First-principles data

With r2SCAN meta-GGA, we obtain for a neutral Ag-site vacancy in Pd6Ag2Ge (P-62m, No. 189) (27-atom cell, chemical potentials of the pure elements) a ΔE_f of 1.4 eV.

Calculations on a neutral Mn-on-Ag antisite defect in MnAgAl2 (P4/mmm, No. 123) (32-atom cell, chemical potentials of the pure elements) with r2SCAN+rVV10 yield a ΔE_f of -0.1 eV.

Calculations on a neutral S-site vacancy (site 5 of 6) in Ta3WS6Te2 (P1, No. 1) (24-atom cell, chemical potentials of the pure elements) with rev-vdW-DF2 (remark: doubtful: it includes the strain energy of another functional's geometry) yield a ΔE_f of 3.8 eV.

Calculations on a neutral Rh-site vacancy (next to 8 Rh and 4 Ru) in RuRh5Pd2 (I4/mmm, No. 139) (32-atom cell, chemical potentials of the pure elements) with MACE-MPA-0 (machine-learned potential) yield a ΔE_f of 2.0 eV.

With DFT (PBEsol), we obtain for a neutral Si-site vacancy (next to 1 Ir and 8 Ni) in IrNi3Si2 (Pmc21, No. 26) (24-atom cell, chemical potentials of the pure elements) a ΔE_f of 3.4 eV.

With optB88-vdW, we obtain for a neutral Sn-site vacancy in Mg3Ag3Sn (P63/m, No. 176) (28-atom cell, chemical potentials of the pure elements) (remark: doubtful: it includes the strain energy of another functional's geometry) a ΔE_f of 1.0 eV.

Calculations on a neutral Y-site vacancy in Y2ZrZn3 (P-3m1, No. 164) (36-atom cell, chemical potentials of the pure elements) with r2SCAN+SOC yield a ΔE_f of 2.2 eV.

Calculations on a neutral Nb-site vacancy in Ba2NbN3 (C2/c, No. 15) (24-atom cell, chemical potentials of the pure elements) with DFT (PBEsol) yield a ΔE_f of 11.8 eV.

With r2SCAN+SOC, we obtain for a neutral Mo-site vacancy (site 2 of 5) in TaNbMo5P7 (P3m1, No. 156) (42-atom cell, chemical potentials of the pure elements) a ΔE_f of 2.8 eV.

Calculations on neutral H in an interstitial position in Mg8AuAl2 (Immm, No. 71) (44-atom cell, chemical potentials of the pure elements) with HSE06 hybrid DFT (remark: doubtful: it includes the strain energy of another functional's geometry) yield a ΔE_f of 0.0 eV.

Calculations on a neutral Ni-on-Zn antisite (site 3 of 3) in Ni4AuZn3 (Pmma) (32-atom cell, from the pure elements) with HSE06 hybrid DFT (remark: doubtful: it includes the strain energy of another functional's geometry) yield a ΔE_f of 1.1 eV.

With rev-vdW-DF2, we obtain for a neutral Te vacancy (site 2 of 8) in W2TiMoTe8 (P3m1) (36-atom cell, from the pure elements) (remark: doubtful: it includes the strain energy of another functional's geometry) a ΔE_f of 2.3 eV.

Calculations on neutral O in an interstitial position in ThP2S6 (P42/m, No. 84) (36-atom cell, chemical potentials of the pure elements) with r2SCAN+D3(BJ)-ATM yield a ΔE_f of -2.0 eV.

Calculations on a neutral O-site vacancy (site 1 of 3) in BiGaO3 (Pmc21, No. 26) (30-atom cell, chemical potentials of the pure elements) with MACE-MPA-0+D3(BJ) (machine-learned potential) yield a ΔE_f of 4.1 eV.

With SOGGA, we obtain for a neutral Bi vacancy (site 1 of 5) in Bi5SbTe9 (P3m1) (45-atom cell, from the pure elements) (remark: doubtful: it includes the strain energy of another functional's geometry) a ΔE_f of 2.8 eV.

With DFT-LDA, we obtain for a neutral Ba-site vacancy in NaBaIrH6 (F-43m, No. 216) (72-atom cell, chemical potentials of the pure elements) (remark: doubtful: it includes the strain energy of another functional's geometry) a ΔE_f of 8.5 eV.